Computed values

| compound | symmetry | theory | elastic shear modulus [GPa] | modulus of elasticity in tension [GPa] |
|---|---|---|---|---|
| rhombohedral FeGa3Pt4 | R3, no. 146 | r2SCAN | 51 | 140 |
| orthorhombic GeNi3Sn | Pmma, no. 51 | r2SCAN | 77 | 198 |
| hexagonal GaOSbSr | P6_3mc, no. 186 | r2SCAN+rVV10 | 33 | 83 |
| rhombohedral barium fluorogermanate | R-3m, no. 166 | r2SCAN+rVV10 | 30 | 78 |
| orthorhombic Ga2O5Ti | Pnma, no. 62 | r2SCAN | 77 | 203 |
| rhombohedral Pd6Sn9Zr5 | R3m, no. 160 | r2SCAN | 37 | 98 |
| hexagonal GaSc2Tc3 | P6_3/mmc, no. 194 | PBEsol | 58 | 157 |
| Ni3AuN | Pm-3m | r2SCAN | 71 | 192 |
| monoclinic Bi5Er8Pb3Te24 | Cm, no. 8 | r2SCAN+rVV10 | 14 | 38 |
| cubic BiCa2I | Fd-3m, no. 227 | r2SCAN+rVV10 | 16 | 41 |
| tetragonal Co2Si2Zr | P4/nmm, no. 129 | r2SCAN | 92 | 240 |
| rhombohedral GaHfSe3 | R3m, no. 160 | r2SCAN+rVV10 | 23 | 57 |